vdW-DF-C09 run on Ga5Al2As3Sb4 (space group Imm2) finished: calculated energy gap between occupied and unoccupied states = 0.000 eV
hybrid DFT (HSE06) run on Al4As3Sb (space group I212121, No. 24), H_{i}[0] center, 32-atom cell finished: calculated energy gap between occupied and unoccupied states = 0.000 eV
SG4 run on Zn2STe (space group Cm), Bi substituting for Te (site 2 of 3), 1 in 9 finished: calculated energy gap between occupied and unoccupied states = 0.000 eV
DFT (r2SCAN) run on stannite copper cadmium tin selenide (space group I-42m, No. 121), Mn_{Cu} center, 10% Mn (remark: doubtful: the moment doesn't fit the electron count, so bands are partly filled on this k-mesh) finished: calculated energy gap between occupied and unoccupied states = 0.000 eV
DFT-LDA run on InGa3P3Sb (space group Pm, No. 6), In_{P}[0] center (next to 4 Ga), 32-atom cell finished: calculated energy gap between occupied and unoccupied states = 0.000 eV
DFT-LDA run on Cd2HgSe3 (space group I-4m2), As substituting for Se (next to 4 Cd), 1 in 15 finished: calculated energy gap between occupied and unoccupied states = 0.000 eV
RS-DDH run on HgNO3I (space group Pnma, No. 62), Cu_{i}[0] center, 48-atom cell finished: calculated energy gap between occupied and unoccupied states = 1.950 eV, net spin magnetization integrated over the cell = 1 μ_B, maximum atom-resolved spin moment = 0.299 μ_B
DFT (PBEsol) run on Pb2SnSe3 (space group P2/m, No. 10), S_{Se} center (site 3 of 4), 1 in 12 finished: calculated energy gap between occupied and unoccupied states = 0.000 eV
DFT-LDA run on AlBAs2 (space group Cm), Si substituting for B (site 3 of 3), 1 in 8 finished: calculated energy gap between occupied and unoccupied states = 0.000 eV
DFT (r2SCAN) run on Ba5Co5O14 (space group P-3m1, No. 164), Hf_{Ba} center (6-fold site), 1 in 5 (remark: doubtful) finished: calculated energy gap between occupied and unoccupied states = 0.354 eV
DFT (r2SCAN) run on In2Ga5Sb7 (space group P1, No. 1), Sn_{Sb} center (site 5 of 7), 1 in 14 finished: calculated energy gap between occupied and unoccupied states = 0.000 eV
hybrid DFT (HSE06) run on Mg6ZrS8 (space group I4/mmm, No. 139), P_{S} center (6-fold site), 1 in 16 finished: calculated energy gap between occupied and unoccupied states = 0.000 eV
hybrid DFT (HSE06) run on MgPbSn4Se6 (space group P2/m), neutral Sn vacancy (site 2 of 2), 24-atom cell finished: calculated energy gap between occupied and unoccupied states = 0.000 eV
DFT-LDA run on alpha-antimony tritelluride, Si_{Te} center (3-fold site), 8.33% Si finished: calculated energy gap between occupied and unoccupied states = 0.000 eV
hybrid DFT (HSE06) run on GaAl2N2P (space group P1), Sn substituting for Al (site 3 of 4), 1 in 8 finished: calculated energy gap between occupied and unoccupied states = 0.000 eV
GW (G₀W₀@r2SCAN) run on AuTlBr4 (space group C2/m, No. 12) finished: calculated energy gap between occupied and unoccupied states = 2.363 eV
DFT-LDA run on ivsite (Na3HS2O8), P_{O} center (site 2 of 8), 1 in 32 finished: calculated energy gap between occupied and unoccupied states = 0.787 eV
optB88-vdW run on In3GaN2As2 (space group Cm, No. 8), V_{In}[0] center (next to 1 N), 48-atom cell finished: calculated energy gap between occupied and unoccupied states = 0.000 eV
PBEsol+D3(BJ) run on GaAl6As7 (space group I-4m2, No. 119), H_{i}[0] center, 28-atom cell finished: calculated energy gap between occupied and unoccupied states = 0.000 eV
hybrid DFT (HSE06) run on orthorhombic lanthanum gallium oxide, Ba_{La} center, 1 in 8 (remark: doubtful: the run may have ended in a false, metastable or unconverged electronic or spin state) finished: calculated energy gap between occupied and unoccupied states = 0.000 eV, maximum atom-resolved spin moment = 0.092 μ_B
DD-PBE0 run on FrY2F7 (space group Cmmm), S substituting for F (site 2 of 3), 1 in 21 finished: calculated energy gap between occupied and unoccupied states = 4.910 eV, net spin magnetization integrated over the cell = 1 μ_B, maximum atom-resolved spin moment = 0.758 μ_B
DFT (PBEsol) run on In4AlAs3Sb2 (space group P1, No. 1), Hf_{In} center (site 2 of 4), 1 in 12 finished: calculated energy gap between occupied and unoccupied states = 0.000 eV
PBEsol+D3(BJ) run on Cd4SSe2Te (space group R3m), neutral S-on-Se antisite (site 1 of 2), 32-atom cell finished: calculated energy gap between occupied and unoccupied states = 0.000 eV
hybrid DFT (HSE06) run on hexagonal tungsten silicide (space group P6222, No. 180), Zr_{W} center, 11.1% Zr finished: calculated energy gap between occupied and unoccupied states = 0.035 eV
HSE06+D3(BJ) run on SbTe (space group P-3m1, No. 164) finished: calculated energy gap between occupied and unoccupied states = 0.051 eV
DFT-LDA run on BeHg3Se2Te2 (space group Pmm2, No. 25) finished: calculated energy gap between occupied and unoccupied states = 0.000 eV
optB88-vdW run on LaIn2BiSe4 (space group P2/m) finished: calculated energy gap between occupied and unoccupied states = 0.093 eV
DFT (PBEsol) run on CuHg2GaTe4 (space group I-4, No. 82), Zn_{Cu} center, 1 in 5 finished: calculated energy gap between occupied and unoccupied states = 0.000 eV
DD-r2SCANH run on LT-TiPtGe, Te_{Ge} center, 25% Te finished: calculated energy gap between occupied and unoccupied states = 0.000 eV, net spin magnetization integrated over the cell = 2 μ_B, maximum atom-resolved spin moment = 0.587 μ_B
hybrid DFT (HSE06) run on NaAgC2N2 (space group R-3m, No. 166), Hg_{Ag} center, 1 in 4 finished: calculated energy gap between occupied and unoccupied states = 0.000 eV
DFT-LDA run on YVN2 (space group P63/mmc, No. 194) finished: calculated energy gap between occupied and unoccupied states = 0.000 eV
hybrid DFT (HSE06) run on Pb4Sn3S4Se3 (space group Cm), As substituting for S (site 3 of 4), 1 in 12 finished: calculated energy gap between occupied and unoccupied states = 0.000 eV